Computed values

Compound & Symmetry & System & Theory & Two-signed Seebeck coefficient at 600 K [μV/K] \\
\hline
Na2AuSb & Cmcm & temperature: 600, bands: hse06, doping: 19 & Boltzmann transport in two models of scattering (r²SCAN's bands fitted to HSE06's, with spin-orbit coupling) & 0.0 \\
Bi2Sb2Te3Se3 & R3m & temperature: 600, bands: hse06, doping: 19 & Boltzmann transport in two models of scattering (r²SCAN's bands fitted to HSE06's, with spin-orbit coupling) & 0.0 \\
Sb$_{2}$Te$_{2}$S & R-3m, rhombohedral & temperature: 600, bands: hse06, doping: 19 & Boltzmann transport in two models of scattering (r²SCAN's bands fitted to HSE06's, with spin-orbit coupling) & -4 \\
In$_{6}$Se$_{7}$ & P2$_{1}$/m, monoclinic & temperature: 600, bands: hse06, doping: 19 & Boltzmann transport in two models of scattering (r²SCAN's bands fitted to HSE06's, with spin-orbit coupling) & 0.0 \\
Cu$_{2}$CdGeTe$_{2}$Se$_{2}$ & Fmm2, orthorhombic & temperature: 600, bands: hse06, doping: 19 & Boltzmann transport in two models of scattering (r²SCAN's bands fitted to HSE06's, with spin-orbit coupling) & -71 \\